Computed values

At the r2SCAN+rVV10 level, a (111) slab of AgCu₂Y₆ (No. 71) shows a surface energy of 1.3 J/m².

According to r2SCAN meta-GGA, a (114) slab of PbRh₂Ba₂ (No. 71) has a surface energy of 0.6 J/m².

At the r2SCAN+rVV10 level, a (210) slab of BiCoZr (No. 216) (spin-paired calculation) (remark: may be polar) shows a surface energy of 2.0 J/m².

At the r2SCAN+rVV10 level, a (102) slab of PbRbBr₃ (No. 62) shows a surface energy of 0.2 J/m².

According to r2SCAN+rVV10, a (201) slab of V₂TiO₄ (No. 12) has a surface energy of 1.5 J/m².

According to r2SCAN meta-GGA, a (241̄) slab of Pd₄B (No. 15) has a surface energy of 1.6 J/m².

At the r2SCAN meta-GGA level, a (011) slab of ZrBa₄N₄ (No. 2) shows a surface energy of 0.5 J/m².

According to r2SCAN meta-GGA, the (311) surface of Y16Rh15Cd (Fm-3m) has a surface energy of 1.5 J/m².

According to r2SCAN meta-GGA, a (211) slab of MgCaGeO₄ (No. 62) (remark: may be polar) has a surface energy of 1.4 J/m².

At the r2SCAN meta-GGA level, a (110) slab of MoMnN₂ (No. 57) shows a surface energy of 2.3 J/m².

At the r2SCAN meta-GGA level, a (001) slab of Ni₇Fe₅ (No. 12) shows a surface energy of 2.5 J/m².

At the r2SCAN meta-GGA level, a (101) slab of Hf₂MgN₃ (No. 62) shows a surface energy of 1.8 J/m².